Calculated properties

At the DFT (PBEsol) level, CaLuAgS3 (space group C2/m) shows a magnetic moment per atom of 0.0 Bohr magnetons per atom.
At the r2SCAN meta-GGA level, Pd3BeH (space group P4/mmm) shows a magnetic moment per atom of 0.0 Bohr magnetons per atom.
According to r2SCAN meta-GGA, RbTlTeO$_{3}$ (space group Pmn2$_{1}$, #31) has a magnetic moment per atom of 0.0 Bohr magnetons per atom.
According to r²SCAN+rVV10, ZrCu$_{2}$Zn (space group Fm$\bar{3}$m, #225) has a magnetic moment per atom of 0.0 Bohr magnetons per atom.
At the r²SCAN+rVV10 level, TlLuS$_{2}$ (space group R$\bar{3}$m, #166) shows a magnetic moment per atom of 0.0 Bohr magnetons per atom.
At the r²SCAN+rVV10 level, Pb$_{4}$OSe$_{3}$ (space group Pmmn, #59) shows a magnetic moment per atom of 0.0 Bohr magnetons per atom.
At the r²SCAN+rVV10 level, LiCa$_{2}$ScSe$_{4}$ (space group Cmmm, #65) shows a magnetic moment per atom of 0.0 Bohr magnetons per atom.
At the r²SCAN+U level, alpha-cadmium monouranate shows a magnetic moment per atom of 0.0 Bohr magnetons per atom.
At the r2SCAN meta-GGA level, KCdP (space group P63/mmc) shows a magnetic moment per atom of 0.0 Bohr magnetons per atom.
According to r2SCAN meta-GGA, Ca$_{3}$Pd$_{4}$Ge$_{4}$ (space group I$\bar{4}$3m, #217) has a magnetic moment per atom of 0.0 Bohr magnetons per atom.
According to r²SCAN+rVV10, KNaAl$_{2}$Se$_{4}$ (space group P4/mcc, #124) has a magnetic moment per atom of 0.0 Bohr magnetons per atom.
According to r2SCAN meta-GGA, CuAuBe$_{2}$ (space group Fm$\bar{3}$m, #225) has a magnetic moment per atom of 0.0 Bohr magnetons per atom.
At the r2SCAN meta-GGA level, Sc$_{2}$PdPt (space group P4/mmm, #123) shows a magnetic moment per atom of 0.0 Bohr magnetons per atom.
At the HSE06 hybrid DFT level, ThGeO4 (space group I41/amd) shows a magnetic moment per atom of 0.0 Bohr magnetons per atom.
At the r2SCAN meta-GGA level, Ho$_{2}$VO$_{4}$(PO$_{4}$) (space group I$\bar{4}$m2, #119) (remark: 4f moments left out) shows a magnetic moment per atom of 0.0 Bohr magnetons per atom.
According to r²SCAN+rVV10, LiPtIn2 (space group Fm-3m) has a magnetic moment per atom of 0.0 Bohr magnetons per atom.